Simulation summary

At the PBE level, V2CaBaO6 (space group P-6m2, #187) shows an E_f of -2.55 eV per atom.

At the LDA level, SnGe4Se3Te2 (space group R3m, #160) (remark: doubtful: it includes the strain energy of another functional's geometry) shows an E_f of -0.20 eV per atom.

At the revTPSS level, barium aluminum tantalate (Ba2AlTaO6) (space group P4/mmm, #123) (remark: doubtful: it includes the strain energy of another functional's geometry) shows an E_f of -3.02 eV per atom.

At the PBE level, Co9HgTlPb (space group I4mm) shows an E_f of 0.47 eV per atom.

At the PBEsol level, Mg3HgS2Se2 (space group P3m1, #156) shows an E_f of -1.01 eV per atom.

At the r²SCAN level, Zn3Mg2O5 (space group Imm2, #44) shows an E_f of -2.15 eV per atom.

At the PBE level, CuRuLa2Sb4 (space group P-4m2, #115) shows an E_f of -0.63 eV per atom.

According to r²SCAN, TaVN2 (space group Imm2) (remark: doubtful: it includes the strain energy of another functional's geometry) has an E_f of -1.34 eV per atom.

At the r²SCAN+rVV10 level, WHfN2 (space group P-6m2, #187) (remark: doubtful: it includes the strain energy of another functional's geometry) shows an E_f of -1.14 eV per atom.

At the PET-OMAD-S (machine-learned potential) level, Al2Ga2N3P (space group Pm, #6) shows an E_f of -0.71 eV per atom.

At the LDA level, ScAl2B3N6 (space group Amm2) (remark: doubtful: it includes the strain energy of another functional's geometry) shows an E_f of -1.21 eV per atom.

According to PBE, Pb2CdPdLi4 (space group R3m, #160) has an E_f of -0.35 eV per atom.

At the PBEsol level, MoTi2CN2 (space group P3m1, #156) shows an E_f of -1.21 eV per atom.

At the LAK level, a sheet of InSbSTe2 shows an E_f of -0.26 eV per atom.

At the optB88-vdW level, SnHg3Pt2 (space group R3m, #160) shows an E_f of -0.01 eV per atom.

According to PBE+U, EuCd4Zn (space group P-62m) has an E_f of -0.21 eV per atom.

According to r²SCAN+rVV10, HgInB2C2 (space group P-3m1, #164) has an E_f of 0.38 eV per atom.

According to PBEsol, BiZr3 (space group P63/mmc, #194) has an E_f of -0.25 eV per atom.

At the PBE level, Al12Hf3Sc (space group P4mm, #99) shows an E_f of -0.41 eV per atom.

According to PBEsol, Zr3SrBa2O9 (space group P-3m1, #164) (remark: doubtful: it includes the strain energy of another functional's geometry) has an E_f of -3.36 eV per atom.

According to r²SCAN+D3(BJ), La3Ta2N3O4 (space group I-4m2) (remark: doubtful: it includes the strain energy of another functional's geometry) has an E_f of -2.59 eV per atom.

At the LDA level, rutile platinum(IV) oxide (remark: doubtful: it includes the strain energy of another functional's geometry) shows an E_f of -0.81 eV per atom. In experiments on PtO2 (phase not stated), the formation enthalpy is -133.98 kJ/mol, or -0.46287 eV/atom (298 K).

According to SCAN, germanium monoselenide (GeSe) (space group Ibam, #72) (remark: doubtful: it includes the strain energy of another functional's geometry) has an E_f of -0.08 eV per atom. When GeSe (Pnma) is measured, the formation enthalpy is -50.3 kJ/mol, or -0.261 eV/atom (298.15 K, fluorine combustion calorimetry).

According to PBE, BiIn2GaSe6 (space group R3) has an E_f of -0.40 eV per atom.